Computed values

crystal, symmetry, functional, result
La₂Cu₄As₂P, C222₁, PET-OMat-S (machine-learned potential), highest Γ-point phonon frequency of the simulation cell 299.9 cm^-1; mixing energy relative to La₂Cu₄P₃ and La₂Cu₄As₃ in the I4̄m2 structure 14.20 meV/atom
Cu2SbPS6, Cm, MACE-MPA-0 (machine-learned potential), highest Γ-point phonon frequency of the simulation cell 476.9 cm^-1
In₄GaAs₃N₂, C2/m, PET-MAD-S 1.6 (machine-learned potential), highest Γ-point phonon frequency of the simulation cell 538.0 cm^-1
ordered Ta₀.₇₅Nb₂.₂₅Cr, Pm3̄m, PET-OMat-S (machine-learned potential), highest Γ-point phonon frequency of the simulation cell 218.2 cm^-1; mixing energy relative to Nb₃Cr and Ta₃Cr in the Fm3̄m structure 18.51 meV/atom
BaCa₃Zr₂Ti₂O₁₂, R3m, SevenNet-l3i5 (machine-learned potential), highest Γ-point phonon frequency of the simulation cell 860.7 cm^-1
K2CuBrCl6, I4/mmm, DFT-PBEsol, highest Γ-point phonon frequency of the simulation cell 370.7 cm^-1
La₈Au₆LiCu intermetallic, Fmm2, PET-OMat-S (machine-learned potential), highest Γ-point phonon frequency of the simulation cell 346.7 cm^-1; mixing energy relative to La₄Au₃Cu and La₄Au₃Li in the Pmm2 structure -0.922 meV/atom
BeHg₃Te₂S₂, Cmm2, DFT-PBEsol, highest Γ-point phonon frequency of the simulation cell 535.6 cm^-1
Zn₅TeS₂Se₂, P1, DFT-PBEsol, highest Γ-point phonon frequency of the simulation cell 307.9 cm^-1; mixing energy relative to Zn₅S₃Se₂ and Zn₅Te₃Se₂ in the C2 structure 13.17 meV/atom; hole effective mass (harmonic mean over directions) 0.282 m₀
GeTaO3, C2, MACE-MPA-0 (machine-learned potential), highest Γ-point phonon frequency of the simulation cell 717.4 cm^-1
Ca2CoCu2O5, Cmmm, MACE-MPA-0 (machine-learned potential), highest Γ-point phonon frequency of the simulation cell 538.1 cm^-1
In₃BP₄, Pmm2, GFN1-xTB (tight binding), highest Γ-point phonon frequency of the simulation cell 612.6 cm^-1
Ta3V2S8, C2/m, PET-OMat-S (machine-learned potential), highest Γ-point phonon frequency of the simulation cell 408.9 cm^-1
Rb2InBiI6, Fm-3m, DFT-PBEsol, highest Γ-point phonon frequency of the simulation cell 114.2 cm^-1; hole effective mass (harmonic mean over directions) 0.048 m₀
Y₂Ir₆AlB₃ (yttrium iridium aluminum boride), P6̄m2, PET-OMat-S (machine-learned potential), highest Γ-point phonon frequency of the simulation cell 671.5 cm^-1; mixing energy relative to YIr₃B₂ and YIr₃Al₂ in the P6/mmm structure 56.93 meV/atom
CdHg₆SeTe₄S₂, Cm, PET-OMat-S+D3(BJ) (machine-learned potential), highest Γ-point phonon frequency of the simulation cell 255.0 cm^-1; mixing energy relative to CdHg₆SeTe₆ and CdHg₆SeS₆ in the Imm2 structure 4.362 meV/atom
Mg₃ZnS₂Se₂, Pm, DFT-PBEsol, highest Γ-point phonon frequency of the simulation cell 346.9 cm^-1; mixing energy relative to Zn₂SSe and Mg₂SSe in the Pmn21 structure 17.07 meV/atom
SnSiO3, Cmcm, rev-vdW-DF2, highest Γ-point phonon frequency of the simulation cell 742.6 cm^-1
Fe4Se3S3, R32, SevenNet-0 (machine-learned potential), highest Γ-point phonon frequency of the simulation cell 308.4 cm^-1
Ta3NbS8, Immm, PET-OMAD-S (machine-learned potential), highest Γ-point phonon frequency of the simulation cell 443.8 cm^-1
CaMg5AlIn, C2/c, DFT-PBEsol, highest Γ-point phonon frequency of the simulation cell 282.2 cm^-1
rhombohedral KO₃I, -, DFT-r2SCAN, highest Γ-point phonon frequency of the simulation cell 798.0 cm^-1
La₂Y₂Hf₃ intermetallic, Amm2, PET-OMAD-S (machine-learned potential), highest Γ-point phonon frequency of the simulation cell 137.4 cm^-1; mixing energy relative to Y₄Hf₃ and La₄Hf₃ in the I4/mmm structure 54.63 meV/atom
Sr₂CuSO₂, Immm, MACE-MPA-0 (machine-learned potential), highest Γ-point phonon frequency of the simulation cell 443.5 cm^-1